According to r2SCAN+U, Rb<sub>2</sub>AlNp<sub>3</sub>O<sub>12</sub> (space group C2/m) has a number of 4p electrons per rubidium atom in filled states of 6.0, a barycentre of the filled part of the Rb 4p band referenced to the valence band edge E<sub>v</sub> of -9.35 eV, a number of 3p electrons per aluminum atom in filled states of 0.6, a barycentre of the filled part of the Al 3p band referenced to the valence band edge E<sub>v</sub> of -4.10 eV, a number of 6d electrons per neptunium atom in filled states of 1.7 and a barycentre of the filled part of the Np 6d band referenced to the valence band edge E<sub>v</sub> of -3.30 eV.

According to r²SCAN, Cu2HgSiTeS3 (space group Cm) has a number of 3d electrons per copper atom in filled states of 9.8, a barycentre of the filled part of the Cu 3d band referenced to the valence band edge E<sub>v</sub> of -1.86 eV, a number of 5d electrons per mercury atom in filled states of 10, a barycentre of the filled part of the Hg 5d band referenced to the valence band edge E<sub>v</sub> of -7.35 eV, a number of 3p electrons per silicon atom in filled states of 2.3 and a number of 5s electrons per tellurium atom in filled states of 1.8.

At the r2SCAN+rVV10 level, C17H13FO2 (space group P-1) shows a number of 2p electrons per carbon atom in filled states of 2.8, a barycentre of the filled part of the C 2p band referenced to the valence band edge E<sub>v</sub> of -5.46 eV, a number of 1s electrons per hydrogen atom in filled states of 0.7, a barycentre of the filled part of the H 1s band referenced to the valence band edge E<sub>v</sub> of -6.41 eV, a number of 2p electrons per oxygen atom in filled states of 4.4 and a barycentre of the filled part of the O 2p band referenced to the valence band edge E<sub>v</sub> of -5.70 eV.

According to r²SCAN, hafnium(IV) oxide (space group C2/m) has a number of 5d electrons per hafnium atom in filled states of 1.7, a barycentre of the filled part of the Hf 5d band referenced to the valence band edge E<sub>v</sub> of -2.96 eV, a number of 2p electrons per oxygen atom in filled states of 4.9 and a barycentre of the filled part of the O 2p band referenced to the valence band edge E<sub>v</sub> of -1.99 eV.

At the r2SCAN+rVV10 level, FrK<sub>2</sub>H<sub>3</sub> (space group P-3m1) shows a number of 3p electrons per potassium atom in filled states of 6.0, a barycentre of the filled part of the K 3p band referenced to the valence band edge E<sub>v</sub> of -13.22 eV, a number of 1s electrons per hydrogen atom in filled states of 1.6 and a barycentre of the filled part of the H 1s band referenced to the valence band edge E<sub>v</sub> of -0.67 eV.

According to r2SCAN+rVV10, NH<sub>4</sub>H<sub>2</sub>PO<sub>2</sub> (space group Cmme) has a number of 2p electrons per oxygen atom in filled states of 5.0 and a barycentre of the filled part of the O 2p band referenced to the valence band edge E<sub>v</sub> of -2.05 eV.

At the r2SCAN+rVV10 level, HgAlTeI (space group P3m1) shows a number of 5d electrons per mercury atom in filled states of 10, a barycentre of the filled part of the Hg 5d band referenced to the valence band edge E<sub>v</sub> of -4.61 eV, a number of 3p electrons per aluminum atom in filled states of 1.8, a number of 5s electrons per tellurium atom in filled states of 1.7, a barycentre of the filled part of the Te 5s band referenced to the valence band edge E<sub>v</sub> of -10.97 eV and a number of 5p electrons per tellurium atom in filled states of 4.4.

According to r2SCAN+rVV10, Mg<sub>2</sub>Sn<sub>2</sub>As<sub>3</sub>P (space group C2) has a number of 5s electrons per tin atom in filled states of 1.3, a barycentre of the filled part of the Sn 5s band referenced to the valence band edge E<sub>v</sub> of -7.84 eV, a number of 5p electrons per tin atom in filled states of 2.2, a number of 4s electrons per arsenic atom in filled states of 1.7, a barycentre of the filled part of the As 4s band referenced to the valence band edge E<sub>v</sub> of -10.30 eV and a number of 4p electrons per arsenic atom in filled states of 4.1.

At the r²SCAN level, TaV<sub>5</sub>Ru<sub>6</sub> (space group Cmmm) shows a number of 5d electrons per tantalum atom in filled states of 3.8, a Ta 5d-band center vs. E<sub>F</sub> (occupied states) of -3.72 eV, a number of 3d electrons per vanadium atom in filled states of 3.7, a V 3d-band center vs. E<sub>F</sub> (occupied states) of -2.62 eV, a number of 4d electrons per ruthenium atom in filled states of 7.3 and a Ru 4d-band center vs. E<sub>F</sub> (occupied states) of -3.53 eV.

At the r2SCAN+rVV10 level, BaCuSnSb (space group Cmcm) shows a number of 5p electrons per barium atom in filled states of 6.0, a Ba 5p-band center vs. E<sub>F</sub> (occupied states) of -13.71 eV, a number of 3d electrons per copper atom in filled states of 9.8, a Cu 3d-band center vs. E<sub>F</sub> (occupied states) of -3.23 eV, a number of 5s electrons per tin atom in filled states of 1.6 and a Sn 5s-band center vs. E<sub>F</sub> (occupied states) of -7.15 eV.

According to r2SCAN+rVV10, Cs4Y3USe8 (space group R-3m) has a number of 4p electrons per selenium atom in filled states of 4.9 and a barycentre of the filled part of the Se 4p band referenced to the valence band edge E<sub>v</sub> of -3.44 eV.

According to r²SCAN, SrCu<sub>2</sub>Ga (space group Pmmn) has a number of 3d electrons per copper atom in filled states of 9.8, a Cu 3d-band center vs. E<sub>F</sub> (occupied states) of -3.15 eV, a number of 4s electrons per gallium atom in filled states of 1.4, a Ga 4s-band center vs. E<sub>F</sub> (occupied states) of -6.58 eV, a number of 4p electrons per gallium atom in filled states of 3.2 and a Ga 4p-band center vs. E<sub>F</sub> (occupied states) of -2.37 eV.

At the r²SCAN level, ScIrIn2 (space group Cmcm) shows a number of 5p electrons per indium atom in filled states of 2.2 and an In 5p-band center vs. E<sub>F</sub> (occupied states) of -3.38 eV.

At the r2SCAN+rVV10 level, PbPaUS6 (space group P-31c) shows a number of 6s electrons per lead atom in filled states of 1.9, a barycentre of the filled part of the Pb 6s band referenced to the valence band edge E<sub>v</sub> of -7.22 eV, a number of 6p electrons per lead atom in filled states of 1.4, a number of 6d electrons per protactinium atom in filled states of 2.7, a number of 5f electrons per protactinium atom in filled states of 1.6 and a barycentre of the filled part of the Pa 5f band referenced to the valence band edge E<sub>v</sub> of -1.81 eV.

At the r2SCAN+rVV10 level, C<sub>8</sub>H<sub>18</sub>N<sub>4</sub>O<sub>3</sub> (space group C2/c) shows a number of 2p electrons per carbon atom in filled states of 2.7, a barycentre of the filled part of the C 2p band referenced to the valence band edge E<sub>v</sub> of -5.79 eV, a number of 1s electrons per hydrogen atom in filled states of 0.7, a barycentre of the filled part of the H 1s band referenced to the valence band edge E<sub>v</sub> of -5.78 eV, a number of 2p electrons per oxygen atom in filled states of 4.6 and a barycentre of the filled part of the O 2p band referenced to the valence band edge E<sub>v</sub> of -3.93 eV.

At the r2SCAN+rVV10 level, Pa<sub>2</sub>OBr<sub>8</sub> (space group Immm) shows a number of 6d electrons per protactinium atom in filled states of 1.9, a barycentre of the filled part of the Pa 6d band referenced to the valence band edge E<sub>v</sub> of -2.49 eV, a number of 5f electrons per protactinium atom in filled states of 1.6, a barycentre of the filled part of the Pa 5f band referenced to the valence band edge E<sub>v</sub> of -1.28 eV, a number of 2p electrons per oxygen atom in filled states of 4.4 and a barycentre of the filled part of the O 2p band referenced to the valence band edge E<sub>v</sub> of -3.66 eV.